DFT results

intermediate of the gas-phase ligand exchange Zr(N(CH3)2)4 + AlCl3 → Zr(N(CH3)2)3Cl + Al(N(CH3)2)Cl2, singlet state, off-pathway, with both old and new bonds present by r²SCAN-D4//ωB97X-D3(BJ) (remark: not checked against measurements) → enthalpy relative to the separated reactants at 298 K -210.1 kJ mol⁻¹
gas-phase adduct of Hf(OH)3I with H2O preceding protonolysis to Hf(OH)4 and HI, 2S+1 = 1 by PW6B95-D3(BJ)//ωB97X-D3(BJ) (remark: not checked against measurements) → enthalpy relative to the separated reactants at 298 K -54.4 kJ mol⁻¹
intermediate formed when ReF6 undergoes gas-phase ligand exchange with AlCl3 to yield ReClF5 and AlCl2F, spin doublet, holding both the reactant bond and the product bond by r²SCAN-D4//ωB97X-D3(BJ) (remark: not checked against measurements; strong spin-orbit coupling is left out) → enthalpy relative to the separated reactants at 298 K -32.7 kJ mol⁻¹
intermediate formed when VOCl3 undergoes gas-phase ligand exchange with Al(C2H5)3 to yield VO(C2H5)Cl2 and Al(C2H5)2Cl, S = 0, its only reacting bonds being the original V–Cl and the newly formed V–C by ωB97M-V//ωB97X-D3(BJ) (remark: not checked against measurements) → enthalpy relative to the separated reactants at 298 K -51.6 kJ mol⁻¹
gas-phase adduct of MoO2(CH3O)Cl with CH3OH preceding protonolysis to MoO2(CH3O)2 and HCl, 2S+1 = 1 by r²SCAN-D4//ωB97X-D3(BJ) (remark: not checked against measurements) → enthalpy relative to the separated reactants at 298 K -48.0 kJ mol⁻¹
product complex of the gas-phase protolysis Ru(Me-amd)2(CO)2 + CH3CH(CH3)OH → Ru(CH3CH(CH3)O)(Me-amd)(CO)2 + HMe-amd, singlet; HMe-amd: N,N'-dimethylacetamidine, Me-amd: N,N'-dimethylacetamidinate by PBE0-D3(BJ)//ωB97X-D3(BJ) (remark: not checked against measurements) → enthalpy relative to the separated reactants at 298 K -50.7 kJ mol⁻¹
product complex of the gas-phase protolysis Rh(EtCp)(CO)2 + CH3CH2OH → Rh(CH3CH2O)(CO)2 + EtCpH, singlet; EtCpH: 1-ethylcyclopentadiene by ωB97M-V//ωB97X-D3(BJ) (remark: not checked against measurements) → enthalpy relative to the separated reactants at 298 K 73.7 kJ mol⁻¹
an intermediate of the gas-phase ligand exchange Pt(CH3)2(cod) + SiH2I2 → Pt(CH3)(cod)I + SiH2ICH3, singlet, whose only reacting bonds are the old Pt-C and the new Pt-I; cod: 1,5-cyclooctadiene by PBE0-D3(BJ)//ωB97X-D3(BJ) (remark: not checked against measurements) → enthalpy relative to the separated reactants at 298 K -20.9 kJ mol⁻¹
pre-reactive complex of the abstraction Nb(CH3)3Cl2 + Cl → Nb(CH2)(CH3)2Cl2 + HCl in the gas phase, multiplicity: doublet by PBE0-D3(BJ)//ωB97X-D3(BJ) (remark: not checked against measurements) → enthalpy relative to the separated reactants at 298 K -47.6 kJ mol⁻¹
product complex in the Ga(SiCl3)(CH3)2 + SiCl3CH3 silylation channel of the gas-phase Ga(CH3)3 + Si2Cl6 reaction, 2S+1 = 1 by r²SCAN-D4//ωB97X-D3(BJ) (remark: not checked against measurements) → enthalpy relative to the separated reactants at 298 K -87.6 kJ mol⁻¹
an intermediate of the gas-phase ligand exchange TaCp(CO)4 + AlH3 → TaH(CO)4 + AlH2Cp, singlet, with both the old and the new bonds by PW6B95-D3(BJ)//ωB97X-D3(BJ) (remark: not checked against measurements) → enthalpy relative to the separated reactants at 298 K 33.1 kJ mol⁻¹
product complex (PC) of the gas-phase protolysis reaction PtF6 + HN(CH3)2 → Pt(N(CH3)2)F5 + HF, 2S+1 = 3 by PW6B95-D3(BJ)//ωB97X-D3(BJ) (remark: not checked against measurements; strong spin-orbit coupling is left out) → enthalpy relative to the separated reactants at 298 K -328.7 kJ mol⁻¹